At the PBEsol level, MgBeGe2Sb4 in I-4 (remark: without LO-TO splitting) shows a highest optical phonon frequency at Γ of 449 cm-1.